Computed values

fluorine-terminated (101) surface of α-cristobalite SiO2 with 4.9 F atoms/nm², surface Si atom (bonded to F and 3 O, and to N of the adsorbate; 1.2 Å below the adsorbate-free surface's top heavy atom) beside intact adsorbed Sn(NMe2)4, θ = 0.61 nm⁻² by HSE06 ΔSCF on r2SCAN+rVV10 geometries (remark: its lab check passed, but had no case like this) -> Si 2p3/2 core-level binding energy (CLBE, from the surface's pre-adsorption vacuum level, aligned to one measured peak) 109.47 eV, XPS chemical shift of Si 2p3/2 from the substrate component -0.37 eV
a-Si3N4 whose surface holds 4.3 F and 4.3 NH per nm², surface Si atom (bonded to 3 N, and to O of the adsorbate; 2.1 Å below the adsorbate-free surface's top heavy atom) beside reacted O2 (split into O (on N) and O (on Si)), θ = 0.86 nm⁻² by PBEsol ΔSCF on r2SCAN+rVV10 geometries (remark: its lab check passed, but had no case like this; one small patch, and a learned potential made the glass; the surface is metastable, as it has a lower form; other products may be lower) -> Si 2p3/2 core-level binding energy (CLBE, from the surface's pre-adsorption vacuum level, aligned to one measured peak) 106.55 eV, XPS chemical shift of Si 2p3/2 from the substrate component -0.31 eV